Computed values

According to r2SCAN, hcp Cd (P63/mmc) (-4.5% biaxial strain in the (0001) plane) (remark: without LO-TO splitting) has a highest phonon wavenumber at q = 0 (without LO–TO splitting) of 77 1/cm.